Computed values

Crystal	Symmetry	Functional	Theoretical band gap with SOC [eV]
GaIr$_2$Y$_4$	R$\bar{3}$m	r2SCAN	0.00
GaAu$_8$Sc$_2$	Immm	r2SCAN	0.00
TaMoSi	P-62m	r2SCAN	0.00
MgHfTa	Cmme	r2SCAN	0.00
BiInCa$_2$As	P2$_1$/m	r2SCAN+rVV10	0.00
RhThH$_6$	R$\bar{3}$m	r2SCAN	0.00
ZnRh$_5$Ta$_4$	P4/mmm	r2SCAN	0.00
Sr2C2I	P-1	HSE06	0.00
SnZr$_2$SiTe$_2$	P$\bar{4}$m2	HSE06	0.00
InCu$_2$TlS$_4$	I$\bar{4}$	r2SCAN	0.00
Al$_3$IrFe$_2$	P4/mmm	r2SCAN	0.00
Ga$_4$InIr$_3$La$_2$	P$\bar{4}$m2	r2SCAN	0.00